Calculated properties

Crystal	Symmetry	System	Method	Remark	Isotropic hf interaction constant a of ⁶⁹Ga [MHz]	⁶⁹Ga anisotropic hyperfine parameter b (A∥ = a + 2b) [MHz]
gallium nitride	-	S<sub>N</sub>–Fe<sub>Ga</sub> complex, charge +1, spin 5/2, about C3v symmetry, nucleus: Ga with 3 N at 1.91 Å and 1 S at 2.26 Å, 3.75 Å from the atom with the most spin, mean of 3 alike	hybrid DFT (HSE06)	the isotropic part lacks core polarization	-2.16	0.61
β-gallium(III) oxide	C2/m, #12	Se<sub>O</sub>, charge +1, spin 1/2, on the O site with 3 Ga at a mean 1.91 Å, about C1 symmetry, nucleus: Ga with 5 O at 1.91 to 2.07 Å and 1 Se at 2.51 Å, 2.51 Å from the atom with the most spin	hybrid DFT (HSE06)	this charge is never the stable one; the isotropic part lacks core polarization	31.8	11.6